Calculated properties

According to r2SCAN meta-GGA, rock salt Al0.75Sc0.25N with Ca on 4.17% of the cation sites and O on 4.17% of the anion sites (stress-free, one quasi-random Al34Sc12Ca2N46O2 cell) (remark: the same calculation in r2SCAN+rVV10 missed its lab check) has an energy relative to the wurtzite phase of 228.8 meV per formula unit.
At the r2SCAN+rVV10 level, (Ga, Y)-codoped AlN in the rocksalt structure (12.5% and 12.5% of cation sites, respectively) (unstressed, disorder represented by a single Al36Ga6Y6N48 quasirandom cell) (remark: this method missed its lab check) shows an energy relative to the wurtzite phase of 391.2 meV per formula unit.
At the r2SCAN+rVV10 level, (Ca, Sn)-codoped GaN in the rocksalt structure (12.5% and 12.5% of cation sites, respectively) (unstressed, disorder represented by a single Ga36Ca6Sn6N48 quasirandom cell) (remark: this method missed its lab check) shows an energy relative to the wurtzite phase of 558.0 meV per formula unit.
According to DFT-LDA, zinc blende AlN co-doped with 4.17% Be and 4.17% Zr on the cation sites (unstressed, disorder represented by a single Al44Be2Zr2N48 quasirandom cell) (remark: not checked against measurements) has an energy relative to the wurtzite phase of 59.4 meV per formula unit.
According to r2SCAN meta-GGA, magnesium and tin co-doped GaN, hexagonal BN-like polymorph with planarity enforced, 16.7% and 16.7% of cation sites respectively (unstressed, disorder represented by a single Ga32Mg8Sn8N48 quasirandom cell) (remark: not checked against measurements) has an energy relative to the wurtzite phase of 353.0 meV per formula unit.
At the HSE06 on r2SCAN+rVV10 geometries level, sphalerite-structure AlN:Sb (8.33 at.% of cations) (unstressed, disorder represented by a single Al44Sb4N48 quasirandom cell) (remark: not checked against measurements) shows an energy relative to the wurtzite phase of 39.1 meV per formula unit.
At the r2SCAN+rVV10 level, Al-doped rocksalt Zn0.67Mg0.33O with Al on 8.33% of cation sites and charge-compensating cation vacancies on 4.17% (unstressed, disorder represented by a single Zn26Mg16Al4O48 quasirandom cell) (remark: this method missed its lab check) shows an energy relative to the wurtzite phase of -36.8 meV per formula unit.
At the r2SCAN meta-GGA level, (Mg, Ge)-codoped AlN in the rocksalt structure (25% and 25% of cation sites, respectively) (unstressed, disorder represented by a single Al24Mg12Ge12N48 quasirandom cell) (remark: the same calculation in r2SCAN+rVV10 missed its lab check) shows an energy relative to the wurtzite phase of 380.0 meV per formula unit.
At the DFT (PBEsol) level, (Mg, Si)-codoped Al0.67Sc0.33N in the rocksalt structure (2.08% and 2.08% of cation sites, respectively) (unstressed, disorder represented by a single Al30Sc16SiMgN48 quasirandom cell) (remark: the same calculation in r2SCAN+rVV10 missed its lab check) shows an energy relative to the wurtzite phase of 32.7 meV per formula unit.
At the HSE06 on r2SCAN+rVV10 geometries level, layered hexagonal (held flat) AlN with Mg on 25% of the cation sites and Zr on 25% of the cation sites, with the dopants filling whole columns along c (stress-free, Al24Mg12Zr12N48 cell) (remark: not checked against measurements) shows an energy relative to the wurtzite phase of 62.8 meV per formula unit.
According to HSE06 on r2SCAN+rVV10 geometries, (Na, Ga)-codoped ZnO in the rocksalt structure (4.17% and 4.17% of cation sites, respectively) (unstressed, disorder represented by a single Zn44Na2Ga2O48 quasirandom cell) (remark: the same calculation in r2SCAN+rVV10 missed its lab check) has an energy relative to the wurtzite phase of 234.5 meV per formula unit.
At the HSE06 on r2SCAN+rVV10 geometries level, As-substituted zinc blende Al0.67Sc0.33N (4.17% of anion sites) (unstressed, disorder represented by a single Al32Sc16N46As2 quasirandom cell) (remark: not checked against measurements) shows an energy relative to the wurtzite phase of 105.0 meV per formula unit.
According to HSE06 on r2SCAN+rVV10 geometries, sphalerite-structure BeO:Mg (50 at.% of cations) (unstressed, disorder represented by a single Be24Mg24O48 quasirandom cell) (remark: not checked against measurements) has an energy relative to the wurtzite phase of 77.0 meV per formula unit.
According to DFT-LDA, (Zn, Sn)-codoped AlN in the rocksalt structure (4.17% and 4.17% of cation sites, respectively) (unstressed, disorder represented by a single Al44Zn2Sn2N48 quasirandom cell) (remark: the same calculation in r2SCAN+rVV10 missed its lab check) has an energy relative to the wurtzite phase of 264.4 meV per formula unit.
According to r2SCAN+rVV10, zinc blende AlN co-doped with 8.33% In and 8.33% Y on the cation sites (unstressed, disorder represented by a single Al40In4Y4N48 quasirandom cell) (remark: not checked against measurements) has an energy relative to the wurtzite phase of 52.7 meV per formula unit.
According to HSE06 on r2SCAN+rVV10 geometries, gallium and lutetium co-doped AlN, hexagonal BN-like polymorph with planarity enforced, 4.17% and 4.17% of cation sites respectively (unstressed, disorder represented by a single Al44Ga2Lu2N48 quasirandom cell) (remark: not checked against measurements) has an energy relative to the wurtzite phase of 226.2 meV per formula unit.